DFT results

Formula & Space group & System & Functional & Remark & Result \\
\hline
W & Im-3m & phosphorus on a tungsten site at a coherent twin boundary (CTB) on (112) & DFT (r2SCAN) & - & QTAIM charge of P in the site adjacent to the fault plane -0.94 e; distance between phosphorus and its closest atom, for P on the site nearest the fault plane 2.687 Å; net atomic charge of P from Bader analysis, far from the fault -0.93 e; distance between P and its closest neighboring atom, far from the fault 2.729 Å; relaxation volume at a bulk-like site far from the fault plane -3.9 Å3 \\
amorphous Ta$_{2}$O$_{5}$ with 4.7 OH/nm² & - & reaction MoF6 → MoF5* + F* (with one of the surface's O pulled off it and onto the Mo in the product's settled form), A = 1.27 nm² per cell & ωB97M-V//r2SCAN+rVV10 & r2SCAN+rVV10 missed its lab check on barriers; one patch of a glass that a learned potential made; the slab has a lower form & E$_{TS}$ − E(separated reactants) -0.98 eV \\
Si$_{0.5}$Ge$_{0.5}$(100)-(2×1) slab whose dimer atoms each carry one H & - & reaction Si-H* + Hf(NMe2)4 → Si-Hf(NMe2)3* + HNMe2 (ligand exchange on a hydrogen-ended surface), A = 1.22 nm² per surface cell & transition-state theory on HSE06-D3(BJ)//r2SCAN+rVV10 & not checked against measurements; a lower path may exist; one random arrangement of the alloy & log10(k/s⁻¹) from the adsorbed state at 100 °C 6.1; log10(k/s⁻¹) from the adsorbed state at 200 °C 7.5; log10(k/s⁻¹) from the adsorbed state at 300 °C 8.5; log10(k/s⁻¹) from the adsorbed state at 400 °C 9.1 \\
amorphous multicomponent oxide with In, Ga and Zn cations in a mole ratio of 1:2:1 & - & Ga atom (bonded to 4 O at 1.83 to 1.88 Å) (the higher in coupling of 2 such), quenched sample no. 4, free of defects & DFT (r2SCAN) & such values missed their lab check; a learned potential made the glass & ⁷¹Ga C_Q 14.6 MHz; asymmetry parameter of the nuclear quadrupole interaction 0.18 \\
ReH + H⁻ channel of DEA to gaseous ReH$_{2}$ & - & - & ωB97M-V//ωB97X-D3(BJ) & not checked against measurements; a ground state's spin is unsure & thermochemical threshold E$_{th}$(0 K) 1.72 eV \\
the gas-phase dissociative electron attachment e⁻ + TaCl3(NEtMe) → TaCl2(NEtMe) + Cl⁻ & - & - & PBE0-D3(BJ)//ωB97X-D3(BJ) & not checked against measurements; a ground state's spin is unsure & thermochemical threshold E$_{th}$(0 K) 1.19 eV \\
interstitial hydrogen in amorphous indium gallium zinc oxide (In:Ga:Zn = 2:1:2) & - & Fermi energy at E$_{C}$, chemical potential set by ½H$_{2}$ & HSE06 (relaxed in HSE06) & a learned potential made the glass; not checked against measurements & standard deviation of the site-dependent formation energy for the charge state q = +1 0.23 eV; standard deviation of the formation energy over sites in charge state -1 (only hydride configurations counted for charge -1) 0.30 eV \\
zincite (ZnO) & - & substitutional As impurity at the O site ($\mathrm{As_{O}}$), charge +1, spin 1, about C1 symmetry, nucleus: O with 4 Zn at 1.92 to 1.99 Å, 3.34 Å from the atom with the most spin & hybrid DFT (HSE06) & - & p-projected spin magnetization within the atom's PAW sphere 0.050 electrons \\
vacancy of Mo in free-standing monolayer MoSSe (Janus 2H) & - & - & r2SCAN+rVV10 & such values missed their lab check & (−/2−) defect level above the top of the valence band 1.85 eV; (−/2−) defect level below the bottom of the conduction band -0.19 eV; (-1/-2) transition level referenced to vacuum -4.03 eV \\
gas-phase reaction LaCp3(NH2Me) → LaCp3 + MeNH2 & - & - & a collision-limit estimate on ωB97M(2)//PBE0-D3(BJ) & not checked against measurements & upper limit of log10 k∞ (k∞ in s⁻¹) at 200 °C 8.2; upper limit of log10 k∞ (k∞ in s⁻¹) at 300 °C 9.9; upper limit of log10 k∞ (k∞ in s⁻¹) at 400 °C 11.0 \\
CH$_{2}$CHC(O)CHCCHC* + O* -> CHCHC(O)CHCCHC* + OH* on Ru (0001) & - & - & RPBE//rev-vdW-DF2 & not checked against measurements & ΔE$_{rxn}$ (species adsorbed separately) 0.49 eV \\
gaseous FeCp(SiH3)(CO)⁻ & - & doublet, anion of: carbonyl(cyclopentadienyl)(silyl)iron & ωB97X-D3(BJ) & - & Hirshfeld ρ$_{spin}$(SiH₃) -0.02; Hirshfeld spin population of the CO ligand -0.10 \\
interstitial N at the (112)[1-10] symmetric tilt grain boundary in C11b MoSi2 & - & 1.22 solute atoms per nm² & RPBE & not checked against measurements & segregation energy at the most favourable site relative to the corresponding bulk MoSi$_{2}$ site, negative if bound -1.23 eV \\
a Si dangling bond (backed by three O) with added Cl near the interface of SiO2 on Si0.75Ge0.25(110) strained to Si & - & 4.3 Å into the amorphous SiO2 from interface 2 & hybrid DFT (HSE06) & one site in one model; the site was built around H, so may be tight; a lower structure may be missing; not checked against measurements & passivation reaction energy E$_{r}$ (products minus reactants) using Cl$_{2}$ molecules as the reference, with the Fermi level halfway between the Si$_{0.75}$Ge$_{0.25}$ band edges -3.24 eV; passivation reaction energy (negative if exothermic) from HCl, releasing 1/2 H2 (Fermi level at mid-gap of Si0.75Ge0.25) -2.26 eV \\
adsorbed CH$_{3}$C(CH$_{2}$)OH on Rh(111) & - & - & r2SCAN+rVV10//rev-vdW-DF2 & the same calculation in rev-vdW-DF2 missed its lab check on binding energies; the slab's lower magnetic state isn't used & Gibbs adsorption energy within the harmonic approximation at 200 °C and 10 Pa -0.30 eV; Gibbs adsorption energy within the harmonic approximation at 300 °C and 10 Pa -0.02 eV; Gibbs adsorption energy within the harmonic approximation at 400 °C and 10 Pa 0.26 eV \\
interfacial F in the Ir(111)/Si$_{3}$N$_{4}$(0001) coincidence interface (beta polymorph of Si$_{3}$N$_{4}$) & - & one solute per 1.60 nm² of interface, lattice-matched at 25:3 surface cells with a 30° twist, mismatch strain of 3.2% and 3.2% taken up by Si$_{3}$N$_{4}$ & DFT (PBEsol) & not checked against measurements; an idealized interface, with no sites tried inside the Si3N4 & E$_{seg}$ at the most favorable segregation site, relative to a substitutional site in bulk Ir (negative if bound) -4.24 eV \\